{"compound": "subsurface interstitial O under the Si-terminated hexagonal MoSi2(10-11) surface", "system": "oxygen overlayer of 9.8 atoms/nm² (7 per cell), most loosely bound atom at its most stable interstitial site within a depth of 2.15 Å, others left adsorbed", "method": "r2SCAN+rVV10 on rescaled rev-vdW-DF2 geometries", "remark": "the same calculation in rev-vdW-DF2 missed its lab check on pure metals; the layer reconstructs the surface, and other reconstructions may be lower; a whole plane shifted sideways, so it may depend on the slab's size; metastable, as a structure with a displaced host atom lies lower", "energy relative to O on the surface [eV]": 1.04}